DFT results

V2TaNbO8 (Immm), (010) surface, 9.8 Å film
functional: DFT-HSE06
remark: doubtful: the run may have ended in a false, metastable or unconverged electronic or spin state
computed band-gap energy: 0.00 eV

Ti4AlSb (C2/m)
functional: TM
computed band-gap energy: 0.00 eV

Sc$_5$Co$_2$In$_4$ intermetallic (Pbam, orthorhombic)
functional: DFT-HSE06
computed band-gap energy: 0.00 eV

hafnium arsenide (Hf$_2$As) (P-62m, hexagonal), (10-10) face, slab thickness = 18.7 Å
functional: DFT-HSE06
computed band-gap energy: 0.00 eV

cesium rubidium bromide (CsRb$_4$Br$_5$) (I4/mmm, tetragonal), (001) face, slab thickness = 17.3 Å
functional: HISS+SOC
computed band-gap energy: 5.62 eV

barium silver oxide (Ba$_2$AgO$_4$) (I4/mmm, tetragonal)
functional: HSE12s
computed band-gap energy: 0.00 eV

Ba2YS3 (P-3m1), (10-10) surface, 14.4 Å film
functional: HISS
computed band-gap energy: 0.00 eV

SnZnGe$_2$O$_6$ (C2/c, monoclinic), (001) face, slab thickness = 10.6 Å
functional: HISS
computed band-gap energy: 3.86 eV